Formula	Symmetry	Theory	Result
Ba3SrSi4	Pmm2	DFT (r2SCAN)	E$_f$ -0.53 eV per atom
SnHf$_3$O$_8$	P$\bar{4}$3m	PBEsol, of the electrons alone, at long wavelengths	real part of the refractive index 2.281; birefringence magnitude 0.000